First-principles data

At the HISS+SOC level, IrGe2 (space group Fm-3m) shows a density of states within about 0.2 eV of the Fermi level of 0.377 states/eV per atom.